DFT results

Formula  Space group  Method  Result
RbNa$_2$GaO$_3$  Cmcm  r2SCAN shifted to the HSE06 gap  direct absorption edge (α = 1 μm⁻¹) 4.37 eV; calculated optical absorption onset relative to E$_g$ 0.06 eV; direct absorption edge (α = 10 μm⁻¹) 5.13 eV; α$_{direct}$ at λ = 589 nm 0.00 per μm; ideal solar cell efficiency for a 0.5 μm thick absorber with direct absorption only 0.0 %
Zr3Co2In2  Cmmm  r2SCAN with spin–orbit coupling  magneto-crystalline anisotropy energy density K$_{MCA}$ 0.25 MJ/m³; magnetic anisotropy energy (MAE) 0.10 meV per magnetic atom